Computed values

WC (space group P-6m2), WC-type structure, in compression along [0001], other stresses relaxed by r2SCAN → W-C bond length (most elongated or least shortened bond) under a compressive strain of 20% 2.149 Å